Calculated properties

Within r2SCAN, K₂LiIF₆ in P1̄ is found to have a size of the Li NMR quadrupolar coupling CQ of 0.526 MHz, a highest ν_NQR(Li) of 0.268 MHz, a principal component of the electric field gradient at the iodine site of -219 ×10²¹ V/m², a ηQ(I) of 0.02, a size of the I NMR quadrupolar coupling CQ of 3639 MHz and a highest ν_NQR(I) of 1092 MHz.
calcium copper germanide (CaCu₃Ge) in Cmcm was studied in r2SCAN, where its size of the Ge NMR quadrupolar coupling CQ equals 23.5 MHz and its highest ν_NQR(Ge) equals 3.90 MHz.
Within r2SCAN, intermetallic ScFeGa in Amm2 is found to have a scandium 3d density of states at the Fermi energy per eV per scandium atom of 0.40, an iron 3d density of states at the Fermi energy per eV per iron atom of 0.44, a gallium 4s density of states at the Fermi energy per eV per gallium atom of 0.018 and a gallium 4p density of states at the Fermi energy per eV per gallium atom of 0.20.
intermetallic YMgCo in C2/m was studied in r2SCAN, where its highest spin moment in any atom-centred sphere equals 1.47 Bohr magnetons.
ordered Ba₀.₅Ca₀.₅Pd₄B in P6/mmm was studied in r2SCAN, where its small-sphere absorption in water over the 400–700 nm range equals 17 μm²/μm³ and its small-sphere absorption in water over the 700–1350 nm range equals 6.3 μm²/μm³.
Within r2SCAN+rVV10, La6Ir2AuTe3 in C2/m is found to have a lanthanum 5d density of states at the Fermi energy per eV per lanthanum atom of 0.85, a lanthanum 4f density of states at the Fermi energy per eV per lanthanum atom of 0.090, an iridium 5d density of states at the Fermi energy per eV per iridium atom of 0.11, a gold 5d density of states at the Fermi energy per eV per gold atom of 0.027, a tellurium 5s density of states at the Fermi energy per eV per tellurium atom of 0.012 and a tellurium 5p density of states at the Fermi energy per eV per tellurium atom of 0.20.
LaYNi2Ge2 in P-3m1 was studied in r2SCAN, where its La 5d electron count per atom (filled states) equals 2.1, its centroid of the occupied La 5d PDOS (EF = 0) equals -2.21 eV, its La 4f electron count per atom (filled states) equals 0.2, its centroid of the occupied La 4f PDOS (EF = 0) equals -1.34 eV, its Y 4d electron count per atom (filled states) equals 2.0 and its centroid of the occupied Y 4d PDOS (EF = 0) equals -2.44 eV.
Within r2SCAN, intermetallic CoRu₄Ir₄ in I4/mmm is found to have a N(EF) including spin-orbit coupling of 0.87 per eV per atom and a cohesive energy with SOC of 6.05 eV/atom.
Within r2SCAN, intermetallic CaZn₄ in I4/mmm is found to have a size of the Zn NMR quadrupolar coupling CQ of 9.28 MHz and a highest ν_NQR(Zn) of 2.69 MHz.
tetragonal YC₂ was studied in r2SCAN, where its yttrium 4d density of states at the Fermi energy per eV per yttrium atom equals 0.40 and its carbon 2p density of states at the Fermi energy per eV per carbon atom equals 0.15.
Within r2SCAN+U+rVV10, CoPO₃F·3H₂O in P1̄ is found to have a Weiss temperature of -3.9 K.
terbium actinium indium oxide (TbAc₂InO₆) in P2₁/c was studied in r2SCAN, where its energy separation between the two highest valence bands equals 0.00 eV.